DFT results

Formula; Symmetry; Theory; Result
LaRh6SiSn3; P-6m2; r2SCAN; "interband imaginary permittivity ε″ at 3 eV 14; interband imaginary permittivity ε″ at 5 eV 9.0"
LiTlUSe3; Cmcm; r2SCAN+rVV10; "mean net atomic charge of Li from Bader analysis 0.87 e; mean net atomic charge of Tl from Bader analysis 0.61 e; mean net atomic charge of U from Bader analysis 1.97 e; mean net atomic charge of Se from Bader analysis -1.15 e"
GeO6Si2; C2/c; r2SCAN; "electron effective mass m* parallel to the reciprocal axis a* 0.51 m0; electron effective mass along b 0.55 m0; electron effective mass along the c axis 0.64 m0"
CoNp3O12Tl2; C2/m; r2SCAN; ΔHf -2.29 eV atom⁻¹